Computed values

Zn₂AgMg in #139 / HSE06 / elastic Debye temperature 238.6 K
ordered BaZn₂Al₀.₅Ga₀.₅In in #38 / PBEsol / elastic Debye temperature 236.1 K
Sr₂RbO₆At in #148 / PBEsol / elastic Debye temperature 281.3 K
Ga₃In₂BP₆ in #25 / PET-OMat-S (machine-learned potential) / elastic Debye temperature 387.8 K
TiSi3C4 in P-4m2 / PBEsol / elastic Debye temperature 787.9 K
ordered In₀.₈Al₀.₂Sb in #44 / PET-MAD-S 1.6 (machine-learned potential) / elastic Debye temperature 206.3 K
SrCu2S2 in I4/mmm / PBEsol / elastic Debye temperature 309.5 K
BiLaO₂Br₂ in #99 / PBEsol / elastic Debye temperature 230.5 K